Calculated properties

According to r²SCAN+rVV10, PbP (R3m) (remark: without LO-TO splitting) has a highest zone-center phonon frequency of 261 cm⁻¹.
At the optB88-vdW level, HgCd3S2Se2 (R3m) (+2% equibiaxial strain in (10-10)) shows a volume of 28.8 Å³ per atom.
At the PBEsol level, PbZnCs2Cl6 (Fm-3m) shows an elastic constant C44 of 10.33 GPa, a Poisson's ratio (Hill average) of 0.326, a longitudinal speed of sound in a polycrystal of 3.421 km/s, a transverse speed of sound in a polycrystal of 1.739 km/s and an elastic Debye temperature of 188.5 K.
At the MACE-MPA-0+D3(BJ) (machine-learned potential) level, PbSb2SnO6 (R3) shows a formation energy of -1.46 eV per atom.
At the r2SCAN level, RuMoV2 (Fm-3m) (remark: without LO-TO splitting) shows a highest zone-center phonon frequency of 259 cm⁻¹.
According to r²SCAN+SOC, AgPt2Ta (P4/mmm) has a density of states within about 0.2 eV of the Fermi level of 0.586 states/eV per atom and a mean Fermi velocity of 4.292 10⁵ m/s.
At the MACE-MPA-0 (machine-learned potential) level, Sc2S3 (discandium trisulfide) (R-3c) (+0.8% equibiaxial strain in (11-20)) shows a volume of 21.4 Å³ per atom.
At the r2SCAN level, RhYC2 (Amm2) (-2% [010] uniaxial strain) shows a lowest optical phonon at the zone centre (negative if imaginary) of 147.4 cm⁻¹.